Simulation summary

According to SevenNet-l3i5 (machine-learned potential), K2NaSbS4 in I-42m (remark: doubtful: the cell and its end members may not have kept one structure) has an energy of mixing from Na3SbS4 and K3SbS4 in the I-43m structure of -4.995 meV/atom.